At the r²SCAN+rVV10 level, CaFe2O4-type SrY2O4 shows a bulk elastic modulus of 123 GPa. At the r²SCAN+rVV10 level, HgIn6Te4 (P-1) shows a bulk elastic modulus of 36 GPa. At the r²SCAN level, CuSi2O5 (Pnnm) shows a bulk elastic modulus of 31 GPa. At the r²SCAN level, SnNb3O8 (Pmmm) shows a bulk elastic modulus of 235 GPa. At the r²SCAN level, Al2SnTe4 (I4) shows a bulk elastic modulus of 20 GPa. According to r²SCAN, CaAlN (P4/nmm) has a bulk elastic modulus of 88 GPa. At the r²SCAN level, Pt2ThSe4 (P42/mmc) shows a bulk elastic modulus of 67 GPa. At the r²SCAN level, CaPd2Cd (I4/mmm) shows a bulk elastic modulus of 90 GPa. According to r²SCAN, LiPtAl2 (Fm-3m) has a bulk elastic modulus of 137 GPa. At the r²SCAN level, Hf3CS2 (P63/mmc) shows a bulk elastic modulus of 175 GPa. According to r²SCAN+rVV10, LiTlS2 (I-42d) has a bulk elastic modulus of 39 GPa. According to r²SCAN, Be2ScSbO6 (R-3) has a bulk elastic modulus of 196 GPa. According to r²SCAN, LuHfHO3 (R3m) has a bulk elastic modulus of 200 GPa. At the r²SCAN+rVV10 level, Bi3Sb (Im-3m) shows a bulk elastic modulus of 56 GPa. At the r²SCAN level, AcP (Fm-3m) shows a bulk elastic modulus of 70 GPa. According to r²SCAN, MgAl4Ti5N10 (P3m1) has a bulk elastic modulus of 236 GPa. According to r²SCAN, ThZrNi2InBi (Fdd2) has a bulk elastic modulus of 106 GPa. According to r²SCAN, Rh7As5Se11 (R3) has a bulk elastic modulus of 116 GPa. At the r²SCAN level, Ta2SiO6 (P42/mnm) shows a bulk elastic modulus of 291 GPa. At the r²SCAN+rVV10 level, TlInAl2As4 (I-4) shows a bulk elastic modulus of 66 GPa. According to r²SCAN+rVV10, Mg2TaN2 (P63/mmc) has a bulk elastic modulus of 139 GPa. According to r²SCAN, Na2SnS3 (C2/m) has a bulk elastic modulus of 44 GPa. At the r²SCAN level, LuCuZnAsP (P3m1) shows a bulk elastic modulus of 95 GPa. At the r²SCAN+rVV10 level, orthorhombic AgNbO3 (Pbcm) shows a bulk elastic modulus of 159 GPa.